m-hafnium dioxide, pair made of a F-for-O substitution and H in an interstitial position, charge -1, spin 1/2, on the O site with 3 Hf at a mean 2.08 Å, about C1 symmetry, nucleus: Hf with 7 O at 2.07 to 2.30 Å, 3.25 Å from the atom with the most spin by HSE06 (remark: hardly checked against measurements for such a metal; this charge is never the stable one; the orbital term is left out, and may be large; the isotropic part lacks core polarization) => principal ¹⁷⁷Hf hyperfine value (smallest in size) -2.27 MHz, principal ¹⁷⁷Hf hyperfine value (middle in size) -17.1 MHz, principal ¹⁷⁷Hf hyperfine value (largest in size) -21.8 MHz